DFT results

With r2SCAN, we obtain for InGaNSb [P3m1] (on the lattice of InAlNSb) a ⟨dNN⟩ of 2.343 Å and an average distance from the Ga site to its first coordination shell of 2.015 Å. Calculations on H4GeNI3 [R3, rhombohedral] with LDA (remark: doubtful: it relaxed to a cell whose proportions differ from the given one's by over 8%) yield a CBM effective mass of 0.26 m_0. With HSE06, we obtain for ordered Hg0.4Cd0.6S0.6Se0.4 [R3m, rhombohedral] a cell volume per atom of 27 Å³ per atom. With PBEsol, we obtain for WNi4 [I4/m] (+2.4% uniaxial strain along [110], other dimensions held) a calculated energy gap of 0.0 eV. With SevenNet-0 (machine-learned potential), we obtain for RhNaAs [P2_13, cubic] an enthalpy of formation of -0.3 eV per atom. Calculations on Fe5Ir [Cmmm] (at 5 GPa) with PBEsol yield a mean density of states in a window of roughly ±0.2 eV centred on EF of 0.960 states/eV per atom, a spin polarization P close to the Fermi level of 20.30 % and a maximum site-projected spin moment of 2.429 Bohr magnetons. With PBEsol, we obtain for ThTeF2 [Pmmn] (remark: doubtful) a static k value of 21. With r2SCAN, we obtain for Sn3Rh6SrAs [P-6m2, hexagonal] (strained +6.75% in shear between [11-20] and [1-100]) a calculated energy gap of 0.0 eV. With SevenNet-l3i5 (machine-learned potential), we obtain for Pd2Pt2Co [I4/mmm, tetragonal] a cell volume per atom of 15 Å³ per atom. Calculations on Ta3Ni4 [I4/mmm] (+1% uniaxial strain along [100]) with MACE-MPA-0 (machine-learned potential) yield a strain energy Es of 0.458 meV atom⁻¹ and a longitudinal stress in uniaxial tension (+) or compression (−) of 1.061 GPa. With r2SCAN+D3(BJ), we obtain for AlTa2Se2 [R-3m, rhombohedral] an enthalpy of formation of -0.4 eV per atom. Calculations on H8TiP2F6 [P-3m1, trigonal] with SG4 yield a mean clamped-ion dielectric constant of 2.529, a long-wavelength refractive index n∞ averaged over polarisation directions of 1.590 and a double refraction (ne − no) of -0.021. Calculations on Ag5Co6Ir [Cmmm, orthorhombic] with HSE12 yield a mean density of states in a window of roughly ±0.4 eV centred on EF of 0.243 states/eV per atom, a spin polarization P close to the Fermi level of -22.97 % and a maximum site-projected spin moment of 2.168 Bohr magnetons. With HSE06, we obtain for SnTaZrTe6 [Cm, monoclinic] (remark: doubtful: it includes the strain energy of another functional's geometry) an enthalpy of formation of -0.5 eV per atom. With PBEsol, we obtain for V2IrNi2Si4 [P3m1] (-2% uniaxial strain along [0001]) an average Poisson strain of 0.722 %. Calculations on In4NaI5 [R-3m, rhombohedral] (under biaxial strain of +3.6% in the (0001) plane) with r2SCAN+rVV10 yield a strain energy Es of 3.789 meV atom⁻¹ and an avg. in-plane stress (+ = tension) of 0.416 GPa. With PBEsol, we obtain for Sc4BaO7 [Pmmn, orthorhombic] a median optical excitation energy of 7.822 eV. With LDA, we obtain for Ga2CuFe [P4/mmm, tetragonal] (+2.4% axial strain along [001] at fixed cross-section) (remark: doubtful: it relaxed to a cell whose proportions differ from the given one's by over 8%) a total magnetic moment per atom of 0.2 μB/atom. With rVV10, we obtain for C4H4GaI3N2 [P-1, triclinic] (P = 4 GPa) a lowest q = 0 optical phonon frequency ν_opt (minus sign if imaginary) of 32.63 cm-1. With GW (G0W0 from HSE06), we obtain for chlorine [Cmce, orthorhombic] a calculated energy gap of 7.0 eV. With BLYP, we obtain for Co2Pt7 [P-31m] (on the lattice of Rh2Pt7) a total magnetic moment per atom of 0.7 μB/atom. Calculations on Bi2SrS4 [R3m, rhombohedral] with r2SCAN+D3(BJ) yield an a-axis length of 4.140 Å, a c-axis lattice parameter of 36.80 Å, a crystal density of 5.782 g/cm³, a ⟨dNN⟩ of 2.793 Å and a min. NN distance for Bi of 2.726 Å. Calculations on C3H7NO2Te [P212121] with HSE12s yield a CBM effective mass of 2.75 m_0. Calculations on AlGa3In2As6 [C222, orthorhombic] (under biaxial strain of +3% in the (001) plane) with PET-MAD-S 1.6 (machine-learned potential) yield a cell volume per atom of 25 Å³ per atom.